Computed values

## MgNi5Al2 (I4/mmm, No. 139)
r2SCAN results
density of states within about 0.2 eV of the Fermi level: 0.580 states/eV per atom

## Mn2Fe3Pt3 (R3m, No. 160), external pressure of 6 GPa
MACE-MPA-0 (machine-learned potential) results
volume: 13 Å³ per atom

## Zr2Mo2CN3 (Imm2), +1% uniaxial strain along [010]
r2SCAN results
calculated band gap: 0.0 eV

## Bi2SO5 (P1, No. 1), external pressure of 5 GPa
vdW-DF-cx results
calculated band gap: 1.7 eV

## ScNiBi2 (P4/nmm, No. 129)
PBEsol results
volume: 22 Å³ per atom

## C2H5N3O3 (Cc, No. 9)
OFR2 results
calculated band gap: 3.2 eV

## Ga4AlB3P8 (Pmm2)
TASK results
hole mass (harmonic mean over directions): 0.265 m_e

## BaSrTiRuO6 (F-43m, No. 216), uniaxial strain ∥ [111]: +3%
r2SCAN+D3(BJ) results
net magnetic moment: 0.2 μB per atom